HgTm (space group Pm-3m, No. 221) by PW91 (remark: doubtful: the average over energy may be far from the value at the Fermi level itself, and can even change the other way) -> DOS near E_F (about ±0.2 eV) 4.075 states/eV per atom, average v_F 0.997 10⁵ m/s, spin polarisation near the Fermi level -86.34 %